DFT results

Calculations on an In atom (bonded to 5 O; 3.73 Å from the defect) at an O vacancy holding one H (charge +1; as H on metal; the missing O was bonded to 2 Ga and 1 Zn; nearest metals Ga at 1.8 Å, Ga at 2.1 Å, Zn at 2.7 Å, In at 3.6 Å and In at 3.9 Å) in low-density amorphous InGaZnO4 (5.24 g/cm³) with HSE06 on r2SCAN geometries (remark: such values missed their lab check, which had only other elements; a learned potential made the glass) yield a ¹¹⁵In quadrupole coupling C_Q (eQV_zz/h) of 208 MHz.